Computed values

Crystal & Symmetry & System & Functional & Remark & Result \\
\hline
BaNi3 & R-3m & +1.5% biaxial strain in the (0001) plane & r²SCAN & - & volume per atom 19.7 A^3/atom \\
Ba₂CdF₆ & No. 139 & - & vdW-DF2 & - & volume per atom 17.4 A^3/atom \\
Cu₂Pd₂Sn & No. 12 & (001) in-plane biaxial strain of +1% & rev-vdW-DF2 & - & average DOS within approximately ±0.2 eV of the Fermi level 0.395 states/eV per atom \\
Br₂Cd & - & sheet & DFT-LDA & - & ΔE_f -1.14 eV/atom \\
MgCrIn4Se8 & R3m & - & PET-OMat-S (machine-learned potential) & - & G_VRH 16.73 GPa; Hill-averaged Young's modulus 45.07 GPa; elastic stiffness constant C11 77.07 GPa; elastic stiffness constant C12 36.82 GPa; elastic stiffness constant C13 33.04 GPa; elastic stiffness constant C33 82.36 GPa \\
Ca₈Pt & No. 225 & - & PET-OMat-S (machine-learned potential) & - & compression modulus 19 GPa \\
As₂C₂F₁₂N₂Te₄ & No. 14 & - & r²SCAN+rVV10 & doubtful & CBM effective mass 2.70 m0 \\
ordered SnSe₀.₅Te₀.₅ & No. 31 & uniaxial [100] strain of +0.8% & r²SCAN & - & CBM effective mass 0.22 m0 \\
CoFe₂Ni₂Pt & No. 99 & - & HSE & doubtful: it includes the strain energy of another functional's geometry & ΔE_f -0.17 eV/atom \\
Pt2Te & P63/mmc & - & HSE & - & calculated band gap E_g 0.00 eV \\
FeSc₄ & No. 87 & uniaxial [001] strain of -1.5% & r²SCAN & - & a-axis lattice constant 8.148 Å; lattice parameter c 3.146 Å; D_calc 3.748 g/cm3; average nearest-neighbor distance 2.672 Å; minimum distance from Fe to its nearest neighbors 2.672 Å; maximum distance from Fe to its first-shell neighbors 2.672 Å \\
Ca₄Se₃ & No. 166 & - & GGA-PBEsol & - & ΔE_f -1.72 eV/atom \\
Ag₃Ga₂LaO₆ & No. 12 & +2% [100] uniaxial strain, lateral dimensions fixed & LAK & - & calculated band gap E_g 1.57 eV \\
Ge₄Ir₂NiPt & No. 6 & - & SOGGA11 & - & ΔE_f -0.49 eV/atom \\
N₂Sc₃Sn₂Ti & No. 156 & (0001) in-plane biaxial strain of +1.6% & mBEEF & - & calculated band gap E_g 0.00 eV \\
Al₅MgSc₄ & No. 123 & (001) in-plane biaxial strain of -1.5% & HSE & - & calculated band gap E_g 0.00 eV \\
Cu2MgSnS3Se & Cc & - & GGA-PBEsol & - & ΔE_f -0.53 eV/atom \\
U2Fe3Al & P63/mmc & - & GGA-PBEsol & doubtful & elastic stiffness constant C13 109.9 GPa; elastic stiffness constant C33 263.8 GPa; elastic stiffness constant C44 13.30 GPa; maximum spin magnetic moment on a single atom 0.960 Bohr magnetons; ν_H 0.440; polycrystalline longitudinal elastic wave velocity v_l 3.865 km/s \\
rhombohedral Lu₆MoO₁₂ & - & uniaxial [0001] strain of -1% & GGA-PBEsol & - & total energy per atom referenced to zero strain 1.031 meV atom⁻¹; uniaxial stress (tension positive) -2.379 GPa \\
Li₄O₅U & No. 87 & (001) in-plane biaxial strain of +2.25%, no out-of-plane cell relaxation & N12 & - & total energy per atom referenced to zero strain 4.083 meV atom⁻¹; average in-plane stress (tensile positive) 3.404 GPa \\
Au₄Cu₃In & No. 139 & - & PET-OMAD-S (machine-learned potential) & - & G_VRH 21.71 GPa; Hill-averaged Young's modulus 61.91 GPa; elastic stiffness constant C11 174.4 GPa; elastic stiffness constant C12 108.4 GPa; elastic stiffness constant C13 134.6 GPa; elastic stiffness constant C33 149.8 GPa \\
CuO₈V₃ & No. 12 & (010) in-plane biaxial strain of +0.5% & GGA-PBEsol & - & average DOS within approximately ±0.4 eV of the Fermi level 0.355 states/eV per atom; maximum spin magnetic moment on a single atom 0.166 Bohr magnetons; average in-plane stress (tensile positive) 0.377 GPa \\
Mg2Cu3Si-type Co₃GeMn₂ & - & (11-20) in-plane biaxial strain of -1.5% & GGA-PBEsol & - & volume per atom 11.7 A^3/atom \\
Cd8Ge & I4/mmm & - & HSE & - & ΔE_f 0.06 eV/atom \\